Computed values

Cd4ZnTe5 in R3m, Cd vacancy by r2SCAN+rVV10, against HSE06's band edges => distance of the deepest charge transition level from the closer band edge 0.72 eV
WIn₂O₆ in P2₁2₁2₁, No. 19, Feᵢ center by r2SCAN, against HSE06's band edges => distance of the deepest charge transition level from the closer band edge 1.80 eV
Sc3RhO6 in R-3, Na on Rh's site by r2SCAN, against HSE06's band edges => distance of the deepest charge transition level from the closer band edge 0.88 eV
wolframite-type TaGaO₄ in P2/c, No. 13, Alᵢ center by r2SCAN, against HSE06's band edges => distance of the deepest charge transition level from the closer band edge 0.93 eV
In7GaP8 in F-43m, interstitial Al by r2SCAN+rVV10, against HSE06's band edges => distance of the deepest charge transition level from the closer band edge 0.61 eV
SnBaNa in Imm2, No. 44, Coᵢ center by r2SCAN, against HSE06's band edges => distance of the deepest charge transition level from the closer band edge 0.05 eV
B-Nb₂O₅ in C2/c, No. 15, Ruᵢ center by r2SCAN, against HSE06's band edges => distance of the deepest charge transition level from the closer band edge 2.01 eV
Bi4SeS5 in C2/m, interstitial Cu by r2SCAN+rVV10, against HSE06's band edges => distance of the deepest charge transition level from the closer band edge 0.36 eV
GaIn₃O₆ in Ia3̄, No. 206, Agᵢ center by r2SCAN, against HSE06's band edges => distance of the deepest charge transition level from the closer band edge 0.70 eV
Zn₂CdMg₂Te₅ in I4̄m2, No. 119, Li_Mg center by r2SCAN+rVV10, against HSE06's band edges => distance of the deepest charge transition level from the closer band edge 0.20 eV, acceptor ionization energy ΔEA from the valence band edge 0.20 eV
InGeSe₃ in P3̄1m, No. 162, Hᵢ center by r2SCAN+rVV10, against HSE06's band edges => distance of the deepest charge transition level from the closer band edge 0.24 eV, donor CTL below the CB minimum 0.24 eV, acceptor ionization energy ΔEA from the valence band edge 1.15 eV, defect formation energy of interstitial hydrogen in the +1 charge state for EF at the top of the valence band 0.48 eV
InY₃O₆ in R3̄, No. 148, Alᵢ center by r2SCAN, against HSE06's band edges => distance of the deepest charge transition level from the closer band edge 1.04 eV
Pb₃K₂I₈ in C2/m, No. 12, Tl_Pb center by r2SCAN+rVV10, against HSE06's band edges => distance of the deepest charge transition level from the closer band edge 1.25 eV, EA − EV of the dopant 1.25 eV
calcite-type InBO3 in R-3c, Be on B's site by r2SCAN, against HSE06's band edges => distance of the deepest charge transition level from the closer band edge 1.53 eV, EA − EV of the dopant 1.53 eV
Ag2In2Te3Se in C2, interstitial H by r2SCAN+rVV10, against HSE06's band edges => distance of the deepest charge transition level from the closer band edge 0.11 eV, donor CTL below the CB minimum 0.11 eV, acceptor ionization energy ΔEA from the valence band edge 0.84 eV, defect formation energy of interstitial hydrogen in the +1 charge state for EF at the top of the valence band 1.03 eV
AlZnPSe in R3m, No. 160, Cu_Al center by r2SCAN, against HSE06's band edges => distance of the deepest charge transition level from the closer band edge 1.27 eV